First-principles data

When the 121Sb nuclear gamma resonance (NGR) spectrum of Sn₃Y₂Sb (No. 141) is calculated with DFT (r2SCAN), the Sb Mössbauer isomer shift with respect to InSb is -0.28 mm/s, the electric quadrupole interaction parameter eQV_zz for antimony is 10.27 mm/s, the principal component of the electric field gradient at the antimony site is -23.4 ×10²¹ V/m² and the EFG asymmetry (Sb) is 0.00.
We ran r2SCAN+rVV10 on the 121Sb Mössbauer spectrum of Sc5SbTe5 (C2/m) and found that its Sb Mössbauer isomer shift with respect to InSb is 1.57 mm/s, its electric quadrupole interaction parameter eQV_zz for antimony is -1.34 mm/s, its principal component of the electric field gradient at the antimony site is 3.05 ×10²¹ V/m² and its EFG asymmetry (Sb) is 0.10.
We ran DFT (r2SCAN) on the 121Sb nuclear gamma resonance (NGR) spectrum of Sc₂SbSe (No. 59) and found that its Sb Mössbauer isomer shift with respect to InSb is 1.48 mm/s, its electric quadrupole interaction parameter eQV_zz for antimony is -0.77 mm/s, its principal component of the electric field gradient at the antimony site is 1.77 ×10²¹ V/m² and its EFG asymmetry (Sb) is 0.56.
When the 121Sb nuclear gamma resonance (NGR) spectrum of ScY₃CSb₂ (No. 71) is calculated with DFT (r2SCAN), the Sb Mössbauer isomer shift with respect to InSb is 1.82 mm/s, the electric quadrupole interaction parameter eQV_zz for antimony is -2.85 mm/s, the principal component of the electric field gradient at the antimony site is 6.51 ×10²¹ V/m² and the EFG asymmetry (Sb) is 0.14.
We ran DFT (r2SCAN) on the 121Sb nuclear gamma resonance (NGR) spectrum of Au₂CaSb (No. 47) and found that its Sb Mössbauer isomer shift with respect to InSb is -0.19 mm/s, its electric quadrupole interaction parameter eQV_zz for antimony is 6.92 mm/s, its principal component of the electric field gradient at the antimony site is -15.8 ×10²¹ V/m² and its EFG asymmetry (Sb) is 0.59.
When the 121Sb nuclear gamma resonance (NGR) spectrum of Pd₈Mn₂Sb (No. 12) is calculated with DFT (r2SCAN), the Sb Mössbauer isomer shift with respect to InSb is 1.36 mm/s, the electric quadrupole interaction parameter eQV_zz for antimony is 3.66 mm/s, the principal component of the electric field gradient at the antimony site is -8.34 ×10²¹ V/m² and the EFG asymmetry (Sb) is 0.01.
When the 121Sb nuclear gamma resonance (NGR) spectrum of Pt₂Pd₃Sb (No. 65) is calculated with DFT (r2SCAN), the Sb Mössbauer isomer shift with respect to InSb is 1.47 mm/s, the electric quadrupole interaction parameter eQV_zz for antimony is -1.82 mm/s, the principal component of the electric field gradient at the antimony site is 4.16 ×10²¹ V/m² and the EFG asymmetry (Sb) is 0.51.
When the 121Sb nuclear gamma resonance (NGR) spectrum of Au₄Ba₂Ge₃Sb (No. 115) is calculated with DFT (r2SCAN), the Sb Mössbauer isomer shift with respect to InSb is -1.14 mm/s, the electric quadrupole interaction parameter eQV_zz for antimony is 5.94 mm/s, the principal component of the electric field gradient at the antimony site is -13.5 ×10²¹ V/m² and the EFG asymmetry (Sb) is 0.00.
When the 121Sb Mössbauer spectrum of KCd2SbBr8 (P2/m) is calculated with r2SCAN+rVV10, the Sb Mössbauer isomer shift with respect to InSb is -9.45 mm/s, the electric quadrupole interaction parameter eQV_zz for antimony is -2.71 mm/s, the principal component of the electric field gradient at the antimony site is 6.19 ×10²¹ V/m² and the EFG asymmetry (Sb) is 0.05.
When the 121Sb nuclear gamma resonance (NGR) spectrum of Hg₃SbAsS₃ (No. 14) is calculated with r2SCAN+rVV10, the Sb Mössbauer isomer shift with respect to InSb is -4.76 mm/s, the electric quadrupole interaction parameter eQV_zz for antimony is 10.09 mm/s, the principal component of the electric field gradient at the antimony site is -23.0 ×10²¹ V/m² and the EFG asymmetry (Sb) is 0.21.
When the 121Sb nuclear gamma resonance (NGR) spectrum of HfBiSbO₆ (No. 163) is calculated with DFT (r2SCAN), the Sb Mössbauer isomer shift with respect to InSb is 8.10 mm/s, the electric quadrupole interaction parameter eQV_zz for antimony is -1.26 mm/s, the principal component of the electric field gradient at the antimony site is 2.88 ×10²¹ V/m² and the EFG asymmetry (Sb) is 0.00.
When the 121Sb nuclear gamma resonance (NGR) spectrum of BiBa₂Na₂Sb (No. 187) is calculated with r2SCAN+rVV10, the Sb Mössbauer isomer shift with respect to InSb is 1.28 mm/s, the electric quadrupole interaction parameter eQV_zz for antimony is -0.31 mm/s, the principal component of the electric field gradient at the antimony site is 0.71 ×10²¹ V/m² and the EFG asymmetry (Sb) is 0.00.
We ran DFT (r2SCAN) on the 121Sb nuclear gamma resonance (NGR) spectrum of Ni₄Y₂Ge₃Sb (No. 115) and found that its Sb Mössbauer isomer shift with respect to InSb is 1.60 mm/s, its electric quadrupole interaction parameter eQV_zz for antimony is 7.33 mm/s, its principal component of the electric field gradient at the antimony site is -16.7 ×10²¹ V/m² and its EFG asymmetry (Sb) is 0.00.
We ran r2SCAN+rVV10 on the 121Sb nuclear gamma resonance (NGR) spectrum of Sn₃Sb (No. 21) and found that its Sb Mössbauer isomer shift with respect to InSb is -2.42 mm/s, its electric quadrupole interaction parameter eQV_zz for antimony is -3.72 mm/s, its principal component of the electric field gradient at the antimony site is 8.48 ×10²¹ V/m² and its EFG asymmetry (Sb) is 0.13.
We ran r2SCAN+rVV10 on the 121Sb nuclear gamma resonance (NGR) spectrum of BiAl₂Sb (No. 122) and found that its Sb Mössbauer isomer shift with respect to InSb is 1.33 mm/s, its electric quadrupole interaction parameter eQV_zz for antimony is -0.13 mm/s, its principal component of the electric field gradient at the antimony site is 0.30 ×10²¹ V/m² and its EFG asymmetry (Sb) is 0.00.
We ran r2SCAN+rVV10 on the 121Sb nuclear gamma resonance (NGR) spectrum of MnSbO₂At (No. 11) and found that its Sb Mössbauer isomer shift with respect to InSb is -5.85 mm/s, its electric quadrupole interaction parameter eQV_zz for antimony is 11.29 mm/s, its principal component of the electric field gradient at the antimony site is -25.8 ×10²¹ V/m² and its EFG asymmetry (Sb) is 0.53.